Simulation summary

PBE gives the tantalum tungsten carbide TaWC2 [R-3m] a mass per unit volume of 14.90 g cm⁻³, a signed distance to the hull of all other phases (positive above) of 209 meV per atom, a cohesive energy (E_coh) of 8.22 eV/atom and a DOS at the Fermi level of 0.39 per eV per atom.
Experimentally, Ni3Pb2S2 (R-3m) has a density of 8.867 g/cm³ (β, shandite, X-ray). r2SCAN+rVV10 gives shandite (Ni3Pb2S2) a mass per unit volume of 8.92 g cm⁻³, a signed distance to the hull of all other phases (positive above) of -3 meV per atom, a cohesive energy (E_coh) of 4.26 eV/atom and a DOS at the Fermi level of 0.48 per eV per atom.
r²SCAN gives intermetallic CaZn2 [Fd-3m] a mean atomic volume of 19.6 Å³/atom.
HSEsol gives ZnSc2S4 [Fd-3m] a formation energy per atom of -1.84 eV/atom.
HSE06 gives Li2Mn3Te4 [I-42m] a computed Eg of 2.64 eV.
In the lab, Li2CoSnS4 (Pc) shows a density of 3.139 g/cm³ (monoclinic, calculated from X-ray cell). r²SCAN predicts that wurtz-kesterite Li2CoSnS4 has a mass per unit volume of 3.13 g cm⁻³, a signed distance to the hull of all other phases (positive above) of -3 meV per atom and a cohesive energy (E_coh) of 3.79 eV/atom.
r²SCAN gives Re2CoB2 [Immm] a formation energy per atom of -0.24 eV/atom.
r2SCAN+rVV10 predicts that Cu3Te4Cl3 [C2221] has a net spin moment of 0.00 μ_B/atom.
PBE gives U2FeP2 [P63/mmc] (species: Fe, start: crystal) an energy released on reaction with solid Fe of 0.08 eV per Fe atom and a first-stage gravimetric Fe uptake capacity of 28.2 %.
PBEsol+DMFT at 600 K with a fixed double counting gives the molybdenum technetium iron boride MoTcFeB2 [Cmmm] (double counting: fixed, kelvin: 600) a smaller of the magnetic-ion shares of the valence and conduction band edge states in DMFT, taken as 0 when no gap exists or a wide band sets it of 0.0 %.
Experimentally, Cs2PbI2Cl2 (I4/mmm) has a band gap of 3.04 eV (Ruddlesden-Popper, direct). HSEsol gives Ruddlesden–Popper Cs2PbI2Cl2 a computed Eg of 2.97 eV.
HSE06 predicts that the lithium iron oxide Li7Fe6O13 [P1] has a formation energy per atom of -1.82 eV/atom.